DFT results

ordered Hf0.5Zr0.5O2 (#7), aluminum substituting for hafnium, spin state with total moment 1 μB for defect charge 0 and 0 μB for defect charge -1 by r2SCAN (remark: the same atoms are lower as another defect; such barriers missed their lab check, and real ones can be far lower) => classical electron capture barrier at charge 0 from the configuration coordinate diagram 1.31 eV
wurtzite ZnO (P63mc), P on O's site, net spin 0 μB at charge +7 and 1 μB at charge +6 by HSE06 (remark: it has rearranged away from the named sites; the same atoms are lower as another defect; an unsure charge correction; one vibration describes it poorly; such barriers missed their lab check, and real ones can be far lower) => classical hole-capture energy barrier from the crossing of the configuration-coordinate curves, initial charge +6 0.37 eV
anatase TiO2, cobalt substituting for titanium, spin state with total moment 2 μB for defect charge +1 and 1 μB for defect charge 0 by HISS (remark: the same atoms are lower as another defect; a lower electronic state was found; from an extrapolated curve; such barriers missed their lab check, and real ones can be far lower) => classical electron capture barrier at charge +1 from the configuration coordinate diagram 0.58 eV
beta-Ga2O3 (#12), calcium–vacancy defect pair (Ca_Ga–V_O), Ga site with 4 O neighbours at a mean 1.84 Å and O site with 3 Ga neighbours at a mean 1.91 Å, magnetic moment 2 μ_B at q = +3 and 1 μ_B at q = +2 by DD-r²SCAN (remark: from an extrapolated curve; such barriers missed their lab check, and real ones can be far lower) => classical electron capture barrier at charge +3 from the configuration coordinate diagram 1.34 eV
ZB GaAs, nitrogen–vacancy defect pair (N_As–V_As), spin state with total moment 0 μB for defect charge +1 and 1 μB for defect charge 0 by DD-r²SCAN (remark: one charge is never the lowest (negative U); from an extrapolated curve; such barriers missed their lab check, and real ones can be far lower) => classical electron capture barrier at charge +1 from the configuration coordinate diagram 0.00 eV
alpha-quartz SiO2 (#154), carbon–potassium defect pair (C_O–K_i), M_tot = 2 μ_B at q = +1, M_tot = 1 μ_B at q = 0, metastable state at q = +1 by HISS (remark: a lower electronic state was found; one vibration describes it poorly; from an extrapolated curve; such barriers missed their lab check, and real ones can be far lower) => classical hole-capture energy barrier from the crossing of the configuration-coordinate curves, initial charge 0 0.11 eV
wurtzite GaN, silicon–vacancy defect pair (Si_Ga–V_Ga), spin state with total moment 1 μB for defect charge +1 and 2 μB for defect charge 0 by HISS (remark: the spin is unsure; may be a broken-symmetry spin state; such barriers missed their lab check, and real ones can be far lower) => classical hole-capture energy barrier from the crossing of the configuration-coordinate curves, initial charge 0 0.19 eV, Marcus activation energy for hole capture by the defect in charge state 0 0.17 eV
wurtzite AlN (#186), scandium–vacancy defect pair (Sc_Al–V_Al), M_tot = 1 μ_B at q = -2, M_tot = 0 μ_B at q = -3, metastable state at q = -2 by HISS (remark: such barriers missed their lab check, and real ones can be far lower) => classical electron capture barrier at charge -2 from the configuration coordinate diagram 1.67 eV, Marcus barrier for electron capture in charge state -2 1.57 eV, Marcus activation energy for hole capture by the defect in charge state -3 1.48 eV
diamond-cubic Ge (Fd-3m), C on Ge's site next to S on Ge's site, net spin 1 μB at charge +1 and 0 μB at charge 0 by r2SCAN (remark: from an extrapolated curve; such barriers missed their lab check, and real ones can be far lower) => classical hole-capture energy barrier from the crossing of the configuration-coordinate curves, initial charge 0 0.00 eV
antiferrodistortive SrTiO3, iridium substituting for titanium, spin state with total moment 1 μB for defect charge 0 and 0 μB for defect charge -1 by DD-r²SCAN (remark: the carrier changes its orbital on the way; depends on the cell's size; may include a distortion of the host itself; such barriers missed their lab check, and real ones can be far lower) => classical electron capture barrier at charge 0 from the configuration coordinate diagram 0.24 eV, Marcus barrier for electron capture in charge state 0 0.22 eV, Marcus activation energy for hole capture by the defect in charge state -1 0.53 eV
diamond cubic Si (Fd-3m), Ge on Si's site next to interstitial F, net spin 1 μB at charge 0 and 0 μB at charge -1, in a metastable form at charge -1 by HSE06 (remark: one charge is never the lowest (negative U); it has rearranged away from the named sites; the pair isn't bound at some charges; one charge would lose its carrier to a band; such barriers missed their lab check, and real ones can be far lower) => classical electron capture barrier at charge 0 from the configuration coordinate diagram 0.07 eV, Marcus barrier for electron capture in charge state 0 0.06 eV, Marcus activation energy for hole capture by the defect in charge state -1 1.85 eV
3C-SiC, chromium substituting for silicon, spin state with total moment 1 μB for defect charge +1 and 2 μB for defect charge 0 by DD-r²SCAN (remark: such barriers missed their lab check, and real ones can be far lower) => classical hole-capture energy barrier from the crossing of the configuration-coordinate curves, initial charge 0 0.01 eV, Marcus activation energy for hole capture by the defect in charge state 0 0.01 eV
cubic In2O3, magnesium substituting for indium, 6-fold O-coordinated In site, mean distance 2.19 Å, total magnetic moment 2 μB for q = +1 and 1 μB for q = 0 by DD-r²SCAN (remark: the same atoms are lower as another defect; such barriers missed their lab check, and real ones can be far lower) => classical electron capture barrier at charge +1 from the configuration coordinate diagram 0.55 eV
monoclinic HfO2 (#14), titanium–vacancy defect pair (Ti_Hf–V_O), O site with 3 Hf ligands, mean bond length 2.08 Å, net spin moment 2 μB when the charge is 0 and 1 μB when it is -1, metastable geometry at charge -1 by DD-r²SCAN (remark: such barriers missed their lab check, and real ones can be far lower) => classical electron capture barrier at charge 0 from the configuration coordinate diagram 0.19 eV, Marcus barrier for electron capture in charge state 0 0.10 eV
monoclinic ZrO2 (P21/c), Ta on Zr's site, net spin 0 μB at charge +1 and 1 μB at charge 0 by HISS (remark: from an extrapolated curve; such barriers missed their lab check, and real ones can be far lower) => classical electron capture barrier at charge +1 from the configuration coordinate diagram 0.00 eV
InGaZnO4 (#10), nitrogen–hydrogen defect pair (N_O–H_i), with an ordered cation distribution, O site with local environment 2 Ga + 2 Zn, mean neighbour distance 2.03 Å, net spin moment 1 μB when the charge is +1 and 0 μB when it is 0, in a metastable geometry when it is 0 by HISS (remark: one charge is never the lowest (negative U); the pair isn't bound at some charges; such barriers missed their lab check, and real ones can be far lower) => classical electron capture barrier at charge +1 from the configuration coordinate diagram 0.07 eV, Marcus barrier for electron capture in charge state +1 0.06 eV, classical hole-capture energy barrier from the crossing of the configuration-coordinate curves, initial charge 0 0.22 eV, Marcus activation energy for hole capture by the defect in charge state 0 0.07 eV